## baddeleyite-type hafnium(IV) oxide, N_i–Ti_Hf pair, net spin 0 μB at charge +3 and 1 μB at charge +2, in a metastable form at charge +3
DD-r²SCAN results
remark: the host also self-traps holes; such values missed their lab check
vertical emission energy if radiative (hole capture at charge +2): 0.14 eV
vertical photoionization energy (hole release from charge +3): 3.04 eV